DFT results

We ran ωB97X-D3(BJ) on gaseous BF(OH) (name: fluoro(hydroxo)boron) and found that its ZPVE is 0.529 eV.
We ran ωB97X-D3(BJ) on gaseous Ir(CO)2⁺ (singlet, cation of: dicarbonyliridium) (remark: a ground state's spin is unsure; the ion may have a lower form) and found that its ZPVE is 0.470 eV, its lowest harmonic vibrational frequency is 115 cm-1 and its highest harmonic frequency is 2284 cm-1.
When gaseous TiFCl⁻ (doublet, anion of: chlorofluorotitanium) is calculated with ωB97X-D3(BJ) (remark: a ground state's spin is unsure), the ZPVE is 0.061 eV.
When gaseous Ge(tBu)Cl3 (name: (tert-butyl)trichlorogermane) is calculated with ωB97X-D3(BJ), the ZPVE is 3.459 eV.